[PW91] Tl2ZnI2Cl2 [P21] (remark: doubtful: it includes the strain energy of another functional's geometry): mixing energy relative to Tl2ZnI4 and Tl2ZnCl4 in the P21 structure = 5.172 meV atom⁻¹